First-principles data

Q: What does rev-vdW-DF2 give for Mo_3/CH3–Si(111) (one CH3 on each top-layer Si atom) (minimum-energy configuration found, non-reacted with the surface) (remark: the same calculation in r2SCAN+rVV10 missed its lab check; rests on an intact structure that is metastable against reacting with the surface)?
A: The energy per atom above the bulk-metal reference is 4.21 eV and the Eb/n relative to isolated gas-phase atoms (positive = bound) is 2.55 eV.